DFT results

formula, system, method, remark, result
non-crystalline Si3N4 with surface concentrations [NH2] = 4.3 nm⁻² and [NH] = 4.3 nm⁻², "etch step (*N)2(*NH)Si(NH2) + HF(g) → (*N)(*NH)SiF(NH2) + *NH (HF breaking the Si-N back bond (to *N), with a neighbouring group of the surface as the proton's relay), at the Si that starts bonded to N at 1.71, N at 1.71, N at 1.81 and N at 1.85 Å, whose 1.85 Å bond breaks, 1.16 nm² cell", r2SCAN+rVV10, "one patch of a glass that a learned potential made; one site of one small amorphous model; the saddle covers only a later part of the step; the surface is metastable, as it has a lower form", "zero-point correction to the activation barrier (from an intermediate) -0.14 eV; zero-point energy difference, transition state minus isolated reactants 0.14 eV"
"Si(111), with one H on each top Si atom", "etch step (*Si)3Si• + C2F6(g) → (*Si)3SiF + CF3(CF2)(g) (the dangling bond taking F from C2F6), 1.15 nm² cell", r2SCAN+rVV10, -, "zero-point vibrational energy (ZPVE) correction to the barrier height from the adsorbed state -0.07 eV; zero-point energy difference, transition state minus isolated reactants -0.06 eV; change in zero-point energy upon adsorption, before reaction 0.01 eV; change in zero-point energy from isolated reactants to isolated products -0.05 eV"
bare wurtzite ZnO(10-10), "etch step CF3I(g) → CF3 (on 1 O) + I (on 2 Zn) (CF3I breaking its C-I bond), 1.34 nm² cell", r2SCAN+rVV10, -, "zero-point vibrational energy (ZPVE) correction to the barrier height from the adsorbed state -0.03 eV; zero-point energy difference, transition state minus isolated reactants -0.01 eV; change in zero-point energy upon adsorption, before reaction 0.01 eV; vibrational zero-point correction to the product energy with respect to the infinitely separated reactants 0.04 eV"
clean surface of amorphous Al2O3, "ligand transfer O* + MoF6 → O-MoF5* + F*, which hands F to a top Al atom (originally bonded to 3 O), 1.11 nm² cell", r2SCAN+rVV10, a ligand has nearly transferred in the adsorbed state; one patch of a glass that a learned potential made, ΔE_ZPE for the barrier measured from the adsorbed state -0.03 eV; ZPVE correction to the adsorption energy before reaction 0.07 eV
(100) germanium with a 2×1 dimer reconstruction and every dimer atom singly H-terminated, "etch step (*Ge)2(*GeH)Ge(OH) + H2O(g) + NH3(g) → (*Ge)2Ge(OH)2 + *GeH2 + NH3(g) (H2O breaking the Ge-Ge dimer bond, with NH3 as the proton's relay), 1.28 nm² cell", r2SCAN+rVV10, other bonds change too; the saddle covers only part of the step, "zero-point vibrational energy (ZPVE) correction to the barrier height from the adsorbed state -0.13 eV; zero-point energy difference, transition state minus isolated reactants 0.03 eV"
α-cristobalite SiO2(101) with 4.9 Cl per nm², "etch step (*O)SiCl3 + HF(g) → *OH + SiCl3F(g) (HF breaking the last Si-O back bond; once the site has reacted with 2 HCl), 1.63 nm² cell", r2SCAN+rVV10, -, "zero-point vibrational energy (ZPVE) correction to the barrier height from the adsorbed state -0.09 eV; zero-point energy difference, transition state minus isolated reactants 0.00 eV; change in zero-point energy upon adsorption, before reaction 0.09 eV; change in zero-point energy from isolated reactants to isolated products 0.08 eV"
bare monoclinic ZrO2(-111), "reaction GaMe3 → GaMe2* + Me* (dissociative adsorption), 1.33 nm² cell", r2SCAN+rVV10, the saddle may be that of another motion, ZPE contribution to E_a (from the adsorbed state) -0.04 eV; zero-point correction to E_TS − E(separated reactants) -0.02 eV
"(001) surface of monoclinic HfO2, hydroxylated with 7.6 bridging OH per nm²", "reaction O-H* + O-Ti(OiPr)3* → (O)2Ti(OiPr)2* + iPrOH (later ligand exchange; following O-H* + Ti(OiPr)4 → O-Ti(OiPr)3* + iPrOH; the grafted Ti is bonded to two O and one OH of the surface), 1.06 nm² cell", r2SCAN+rVV10, -, ZPE correction to the activation barrier -0.09 eV; zero-point correction to the reaction energy to the separated products 0.00 eV
"Si0.5Ge0.5(100)-(2×1), with one H on each dimer atom", "etch step (*Si)SiH3 → *SiH + SiH2(g) (SiH2 leaving; once the site has reacted with 2 H2), at the Si that starts bonded to H at 1.48, H at 1.48, H at 1.49 and Si at 2.35 Å, whose 1.48 Å bond breaks, whose 2.35 Å bond breaks, 1.22 nm² cell", r2SCAN+rVV10, one random arrangement of the alloy; the saddle covers only part of the step, ZPE correction to the activation barrier -0.08 eV